chlorinated monoclinic HfO2(-111), with 9.2 Cl per nm², ligand transfer Cl* + H(Me2amd) → Me2amd* + HCl (Me2amd = N,N'-dimethylacetamidinate), which hands Me2amd to a top Hf atom (originally bonded to 4 O and 3 Cl), 1.31 nm² cell; r2SCAN+rVV10 (remark: includes the strain of a crowded layer); zero-point energy change upon adsorption prior to reaction: 0.04 eV
sapphire (alumina), Pt-on-Al substitution (PtAl), net spin 0 μB at charge +1 and 1 μB at charge 0; HSE06 hybrid DFT; (+/0) charge transition level above the VBM: 4.09 eV; (+/0) charge transition level below the CBM: 4.02 eV
non-crystalline SiC hydrogenated to 42 at.% H (cell formula Si40C44H60), reaction Si-CH3 + CH3OH → Si-OCH3 + CH4 of one molecule with one Si-CH3 bond, at one 1.86 Å bond picked as typical, with the attacked Si bonded to 4 C, and the leaving C to 3 H and 1 Si at angles of 107°, 113° and 114° to the bond; PBE0-D3(BJ) on r2SCAN+rVV10 geometries (remark: barely checked against measurements; the glass is a bond-switching model; probably about 0.2 eV too low, to judge by coupled cluster on molecules); relative TS energy ΔE_TS (w.r.t. the gas-phase reactant and guest-free glass): 2.88 eV; transition-state energy above the molecule's lowest state beside the bond: 2.66 eV
SiH2CH3 adsorbed on Si-terminated tetragonal WSi2(112) precovered with 16.9 F per nm², 1.24 nm² cell; RPBE//rev-vdW-DF2 (remark: the same calculation in rev-vdW-DF2 missed its lab check on clean surfaces; the surface itself rearranges; the layer rearranges into a lower form than its reference; the layer has a lower arrangement that the search missed; may include a further rebuilding of the surface); reaction energy to form it from the gases CH4, SiH4 and H2: 1.53 eV
reaction of adsorbed Hf(NH3)I to give adsorbed Hf(NH2)(HI) on a slab of HfN(100) terminated by Hf/N; harmonic transition-state theory on rev-vdW-DF2 (remark: this method missed its lab check on barriers; probably too high; only an estimate, as no saddle converged; a reactant or product has no intact minimum); log10 k_fwd (s⁻¹) at 200 °C: 4.4; log10 k_fwd (s⁻¹) at 300 °C: 5.8; log10 k_fwd (s⁻¹) at 400 °C: 6.8
amorphous In-Ga oxide (In:Ga = 1:5), O atom (bonded to 2 In and 1 Ga; 2.74 Å from the defect) at an O vacancy holding two H (charge 0; as two H on metals; the missing O was bonded to 1 In and 2 Ga; nearest metals Ga at 1.6 Å, Ga at 2.1 Å, In at 2.4 Å, Ga at 3.2 Å and Ga at 3.6 Å); HSE06 on r2SCAN geometries (remark: such values missed their lab check; a learned potential made the glass); ¹⁷O quadrupolar coupling constant C_Q: 4.68 MHz
the reaction CH3OH* → CH3O* + H* on Mo(110) precovered with 1.1 PhMe per nm², 1.75 nm² cell; rev-vdW-DF2 (remark: this method missed its lab check on clean surfaces' barriers); E_TS − E_IS, with the adsorbed reactant as initial state: 0.24 eV; reverse activation energy relative to the separately adsorbed products: 1.85 eV
gas-phase reaction Ru(cyclo[CHCHCHCHN])(EtCp) + Si(OH)3(Si(OH)3) → Ru(cyclo[CHCHCHCHN])(Si(OH)3) + Si(OH)3(cyclo[C(CH2CH3)CHCHCHCH]), second reactant: a molecular model of an oxygen vacancy, which is an Si-Si bond; surface modeled: silica; ωB97M-V//ωB97X-D3(BJ); Eckart tunnelling correction κ for the highest-energy TS at 100 °C: 1; Eckart tunnelling correction κ for the highest-energy TS at 200 °C: 1; Eckart tunnelling correction κ for the highest-energy TS at 300 °C: 1; Eckart tunnelling correction κ for the highest-energy TS at 400 °C: 1
zinc-blende ZnS (No. 216), Ti-on-Zn substitution (TiZn), in its lowest form at each charge; HSE06 hybrid DFT (remark: not checked against measurements); principal value of the isotropic elastic dipole tensor, P, for q = +2 and E_F = E_VBM (positive = expansive): 6.2 eV
silylated SiO2 (α-cristobalite, (101) face) with 2.4 –OSi(CH₃)₃ and 2.4 residual OH per nm², Ti atom (bonded to 4 Br, and to O of the surface) of intact adsorbed TiBr4, coverage 0.61 per nm²; r2SCAN+rVV10 (remark: one of several forms of this termination); distance from Ti to its nearest bonded Br neighbour: 2.32 Å; maximum Ti–Br bond length: 2.40 Å; interatomic distance of the Ti-O bond (adsorbate to substrate): 2.27 Å; vertical position with respect to the top non-H surface atom prior to adsorption: -1.3 Å
transition state in the aqueous oxidation of the Si-H bond of Si(SiH3)3-H (a cluster model of silicon) by H2O2, 3 further explicit waters, etchant at 1 mol/L, one-step oxidation; at this point: Si-O forms, H-O forms, Si-H breaks and O-O breaks; ωB97M-V/SMD//B3LYP-D4; Wiberg bond order (WBO) of the silicon–hydrogen bond to the leaving group: 0.70; intrinsic atomic orbital (IAO) charge on the Si center: 0.32 e; charge of the departing H atom in the intrinsic atomic orbital basis: -0.11 e; Wiberg bond index of the forming Si–O bond: 0.38
4H-SiC(0001), with one H on each top Si atom, reaction Si-H* + InMe3 → Si-InMe2* + CH4 (ligand exchange on a hydrogen-ended surface), 0.98 nm² cell; transition-state theory on HSE06-D3(BJ)//r2SCAN+rVV10 with a ωB97M-V cluster correction (remark: not checked against measurements; on the hexagonally stacked one of this polytype's two terraces); base-10 log of the elementary-step rate constant, in s⁻¹, from the adsorbed initial state at 300 °C: -5.1; base-10 log of the elementary-step rate constant, in s⁻¹, from the adsorbed initial state at 400 °C: -2.5